{"formula": "monoclinic NpSn2F8", "sg": "#12", "xc": "DFT-HSE06", "calculated energy band gap [eV]": 3.3}
{"formula": "monoclinic Ca2PtSi2", "sg": "#12", "xc": "DFT-r2SCAN", "Ca 3d PDOS at E_F (states/eV/Ca atom)": 0.28, "Pt 5d PDOS at E_F (states/eV/Pt atom)": 0.22, "Si 3p PDOS at E_F (states/eV/Si atom)": 0.40}
{"formula": "tetragonal PrRh2B2C", "sg": "#139", "xc": "DFT-r2SCAN", "B–C nearest-neighbor distance [Å]": 1.50, "Rh–B nearest-neighbor distance [Å]": 2.21, "Pr–C nearest-neighbor distance [Å]": 2.73}
{"formula": "TiCo4Pt", "sg": "F-43m", "xc": "DFT-r2SCAN", "formation energy per atom [eV atom⁻¹]": -0.3}
{"formula": "orthorhombic MgSn2O3", "sg": "#62", "xc": "DFT-r2SCAN", "Pugh's ratio B/G": 1.55, "longitudinal wave velocity [km/s]": 4.23, "sound velocity v_T (shear mode) [km/s]": 2.49, "mean sound speed [km/s]": 2.76, "T_Debye [K]": 329, "glass limit of κ_lat [W m⁻¹ K⁻¹]": 0.82}
{"formula": "rhombohedral LaMg2Au4Al", "sg": "#166", "xc": "DFT-r2SCAN", "lightness (L*)": 84, "a* (CIELAB colour)": 3, "b* value": -5, "C*_ab": 6}
{"formula": "orthorhombic CsPtUO6", "sg": "#74", "xc": "DFT-r2SCAN", "density of states at the Fermi level [per eV per atom]": 0.37}
{"formula": "Ti13Ni2", "sg": "P-1", "xc": "DFT-r2SCAN", "calculated energy band gap [eV]": 0.0}
{"formula": "tetragonal K3Ta(O2)4", "sg": "#121", "xc": "DFT-r2SCAN", "avg. Bader vol. (K) [Å³]": 19.0, "avg. Bader vol. (Ta) [Å³]": 8.9, "avg. Bader vol. (O) [Å³]": 14.3}
{"formula": "orthorhombic Ag7Au2In2Sn", "sg": "#44", "xc": "DFT-r2SCAN", "interband ε_2 at 3 eV": 10, "interband ε_2 at 5 eV": 3.6}
{"formula": "cubic Pr6Mg23C", "sg": "#225", "xc": "DFT-r2SCAN", "avg. Bader vol. (Pr) [Å³]": 27.3, "avg. Bader vol. (Mg) [Å³]": 24.7, "avg. Bader vol. (C) [Å³]": 20.4}
{"formula": "tetragonal Mg2Rh2Si", "sg": "#127", "xc": "DFT-r2SCAN", "principal component of the electric field gradient at the magnesium site [×10²¹ V/m²]": 1.86, "asymmetry parameter of the electric field gradient at Mg": 0.66, "Mg quadrupolar coupling magnitude [MHz]": 8.96, "highest NQR transition frequency for Mg [MHz]": 2.51, "principal component of the electric field gradient at the rhodium site [×10²¹ V/m²]": 3.82, "asymmetry parameter of the electric field gradient at Rh": 0.36}
{"formula": "monoclinic RbTc3Br10", "sg": "#12", "xc": "r2SCAN+rVV10", "avg. Bader vol. (Rb) [Å³]": 27.3, "avg. Bader vol. (Tc) [Å³]": 13.9, "avg. Bader vol. (Br) [Å³]": 33.3}
{"formula": "monoclinic Ti3CoPt", "sg": "#11", "xc": "DFT-r2SCAN", "principal component of the electric field gradient at the cobalt site [×10²¹ V/m²]": 3.36, "asymmetry parameter of the electric field gradient at Co": 0.67, "Co quadrupolar coupling magnitude [MHz]": 34.1, "highest NQR transition frequency for Co [MHz]": 6.96}
{"formula": "rhombohedral Li6TeO6", "sg": "#148", "xc": "DFT-r2SCAN", "conduction-band effective mass [mₑ]": 0.61}
{"formula": "hexagonal TiVGaC", "sg": "#187", "xc": "DFT-r2SCAN", "average Bader charge of Ti [e]": 1.47, "average Bader charge of V [e]": 1.24, "average Bader charge of Ga [e]": -0.80, "average Bader charge of C [e]": -1.91}
{"formula": "cubic TaCoRuAl", "sg": "#216", "xc": "DFT-r2SCAN", "stiffness coefficient c11 [GPa]": 331, "stiffness coefficient c12 [GPa]": 176, "stiffness coefficient c44 [GPa]": 135}
{"formula": "SrCaGeS4", "sg": "P21/m", "xc": "DFT-r2SCAN", "E_g (r2SCAN, no SOC) [eV]": 2.76}
{"formula": "tetragonal ScCo4Zn8", "sg": "#139", "xc": "DFT-r2SCAN", "principal component of the electric field gradient at the scandium site [×10²¹ V/m²]": 3.10, "asymmetry parameter of the electric field gradient at Sc": 0.00, "Sc quadrupolar coupling magnitude [MHz]": 16.5, "highest NQR transition frequency for Sc [MHz]": 3.53, "principal component of the electric field gradient at the cobalt site [×10²¹ V/m²]": 2.07, "asymmetry parameter of the electric field gradient at Co": 0.20}
{"formula": "NbRhGa", "sg": "P-6m2", "xc": "DFT-r2SCAN", "formation energy per atom [eV atom⁻¹]": -0.6}
{"formula": "monoclinic Au4GaBi", "sg": "#12", "xc": "DFT-r2SCAN", "volume-normalised absorption cross-section of a small spherical particle in water over 400–700 nm [μm²/μm³]": 14, "volume-normalised absorption cross-section of a small spherical particle in water over 700–1350 nm [μm²/μm³]": 3.2}
{"formula": "orthorhombic Ba3InGaGe2", "sg": "#44", "xc": "DFT-r2SCAN", "V/N [Å³/atom]": 33}
{"formula": "hexagonal YFe3", "sg": "#194", "xc": "DFT-r2SCAN", "V/N [Å³/atom]": 16}
{"formula": "triclinic La2MnCrO6", "sg": "#2", "xc": "r2SCAN+U", "convex hull distance ΔE_hull [meV per atom]": 20, "ρ_calc [g/cm3]": 6.64}
{"formula": "rhombohedral Li4PmTm3Se8", "sg": "#166", "xc": "r2SCAN shifted to the HSE06 gap", "index of refraction at 589 nm for light polarized perpendicular to the c-axis": 2.70, "refractive index along the c axis at 589 nm": 2.54}
{"formula": "cubic RhCu3", "sg": "#221", "xc": "DFT-r2SCAN", "principal component of the electric field gradient at the rhodium site [×10²¹ V/m²]": 0.00, "principal component of the electric field gradient at the copper site [×10²¹ V/m²]": 1.38, "asymmetry parameter of the electric field gradient at Cu": 0.00, "Cu quadrupolar coupling magnitude [MHz]": 7.36, "highest NQR transition frequency for Cu [MHz]": 3.68}
{"formula": "monoclinic K2Cu2GeS4", "sg": "#13", "xc": "DFT-r2SCAN", "n(K 3p) per atom summed over filled states": 6.0, "centroid of the occupied K 3p PDOS (E_VBM = 0) [eV]": -14.30, "n(Cu 3d) per atom summed over filled states": 9.8, "centroid of the occupied Cu 3d PDOS (E_VBM = 0) [eV]": -1.52, "n(Ge 4s) per atom summed over filled states": 1.2, "centroid of the occupied Ge 4s PDOS (E_VBM = 0) [eV]": -10.61}
{"formula": "WNi2Cu", "sg": "P4/mmm", "xc": "DFT-r2SCAN", "volume-normalised absorption cross-section of a small spherical particle in water over 400–700 nm [μm²/μm³]": 12, "volume-normalised absorption cross-section of a small spherical particle in water over 700–1350 nm [μm²/μm³]": 3.6}
{"formula": "cubic Co3CrSe4", "sg": "#215", "xc": "DFT-r2SCAN", "avg. Bader vol. (Co) [Å³]": 13.7, "avg. Bader vol. (Cr) [Å³]": 11.5, "avg. Bader vol. (Se) [Å³]": 28.6}
{"formula": "Tl3TiSb3S8", "sg": "R-3m", "xc": "r2SCAN+rVV10", "convex hull distance ΔE_hull [meV per atom]": 40, "crystal binding energy relative to isolated atoms [eV atom⁻¹]": 3.60, "ρ_calc [g/cm3]": 5.53, "formation energy with SOC [eV atom⁻¹]": -0.563}
{"formula": "Ba3HfP3", "sg": "P21/c", "xc": "r2SCAN+rVV10", "n(Ba 5p) per atom summed over filled states": 6.0, "centroid of the occupied Ba 5p PDOS (E_F = 0) [eV]": -14.31, "n(Hf 5d) per atom summed over filled states": 3.1, "n(P 3p) per atom summed over filled states": 4.5, "centroid of the occupied P 3p PDOS (E_F = 0) [eV]": -2.68}
{"formula": "Na2AgBi", "sg": "Cmcm", "xc": "r2SCAN shifted to the HSE06 gap with spin–orbit coupling", "n(0)": 3.76, "clamped-ion dielectric permittivity ε(∞)": 14.1, "refractive index at 589 nm": 3.67, "long-wavelength Δn": 1.007, "birefringence value (Δn) at λ = 589 nm": 1.060, "direct-transition absorption onset at α = 1 × 10⁴ cm⁻¹ [eV]": 0.82}